At the DD-RSH-CAM, as a correction to r2SCAN level, a (10-1) slab of AlPO4 (P21, monoclinic) shows an EA (DD-RSH-CAM) of 0.88 eV and an ionisation potential of the most stable crystal face calculated with DD-RSH-CAM of 11.99 eV.

At the DD-RSH-CAM, as a correction to r2SCAN+rVV10 level, a (110) slab of MgAl2GeN4 (I-42m, tetragonal) (remark: from the mean of two faces 0.8 eV apart) shows an EA (DD-RSH-CAM) of 1.65 eV and an ionisation potential of the most stable crystal face calculated with DD-RSH-CAM of 7.15 eV.

According to DD-RSH-CAM, as a correction to r2SCAN, the (010) surface of beta-Li3PO4 (Pmn21) has an EA (DD-RSH-CAM) of -1.58 eV and an ionisation potential of the most stable crystal face calculated with DD-RSH-CAM of 9.35 eV.

According to DD-RSH-CAM, as a correction to r2SCAN, the (110) surface of Ag3PO4 (P-43n) (remark: the crystal distorts in a learned potential) has an EA (DD-RSH-CAM) of 4.12 eV and an ionisation potential of the most stable crystal face calculated with DD-RSH-CAM of 7.26 eV.

According to DD-RSH-CAM, as a correction to r2SCAN, the (001) surface of Ca(SeCN)2 (C2/c) has an EA (DD-RSH-CAM) of 2.61 eV and an ionisation potential of the most stable crystal face calculated with DD-RSH-CAM of 7.90 eV.

At the DD-RSH-CAM, as a correction to r2SCAN level, a (101) slab of Zn2SiS4 (I-42m, tetragonal) shows an EA (DD-RSH-CAM) of 2.69 eV and an ionisation potential of the most stable crystal face calculated with DD-RSH-CAM of 7.54 eV.

According to DD-RSH-CAM, as a correction to r2SCAN, a (100) slab of In2Sn2O7 (Fd-3m, cubic) (remark: a learned potential puts a cut that couldn't be used 0.48 J/m² lower; the crystal distorts in a learned potential) has an EA (DD-RSH-CAM) of 4.93 eV and an ionisation potential of the most stable crystal face calculated with DD-RSH-CAM of 7.91 eV.

At the DD-RSH-CAM, as a correction to r2SCAN level, a (10-10) slab of MgZn4Te5 (P3m1, trigonal) shows an EA (DD-RSH-CAM) of 3.29 eV and an ionisation potential of the most stable crystal face calculated with DD-RSH-CAM of 6.00 eV.